Calculated properties

Formula  Case  Method  Remark  Result
Si0.5Ge0.5(100)-p(2×2) (clean, asymmetric-dimer model)  Cl atom (bonded to Hf; one of 2 alike) of intact adsorbed HfCl4, 0.82 nm⁻² coverage  r²SCAN ΔSCF on r²SCAN+rVV10 geometries  not checked against measurements; one random arrangement of the alloy  Cl 2p3/2 CLS in the initial-state approximation, relative to Cl bonded to Hf in isolated HfCl4 molecules -0.46 eV
fluorine-terminated m-HfO2(001) with a bridging F density of 7.6 nm⁻²  Cl atom (in ClF2; bonded to 2 F, and to O of the surface) of reacted ClF3 (split into ClF2 (on O) and F (on Hf)), 0.95 nm⁻² coverage  r²SCAN ΔSCF on r²SCAN+rVV10 geometries  not checked against measurements; one of several forms of this termination; the surface is metastable, as it has a lower form; other products may be lower  initial-state component of the Cl 2p3/2 binding energy shift with respect to Cl coordinated by 3 F atoms in gaseous ClF3 -0.32 eV